When the initial uptake of HfCl4 after the inhibitor pentanenitrile (100 Pa; a full layer wherever it stays) on bare W(110) versus amorphous SiO2 with 4.1 OH per nm² (precursor at 10 Pa) is calculated with transition-state theory on optB88-vdW//r2SCAN+rVV10 (no better than guessing on published processes) (remark: r2SCAN+rVV10 missed its lab check on sticking probabilities; first steps on ideal surfaces, not a film's selectivity; one patch of a glass that a learned potential made; the limits are for a further step that takes 1 s or no time; the slab has a lower form; this approach missed its lab check on selectivity; uptake on W(110) is rough), the lower bound on log10(r_uptake on W(110) / r_uptake on SiO₂) at 150 °C is -9.6, the lower bound on log10(r_uptake on W(110) / r_uptake on SiO₂) at 250 °C is -11.2, the lower bound on log10(r_uptake on W(110) / r_uptake on SiO₂) at 350 °C is -12.2, the log10(uptake rate on W(110) / uptake rate on SiO₂) at 150 °C, upper limit is -4.0, the log10(uptake rate on W(110) / uptake rate on SiO₂) at 250 °C, upper limit is -4.3 and the log10(uptake rate on W(110) / uptake rate on SiO₂) at 350 °C, upper limit is -4.3.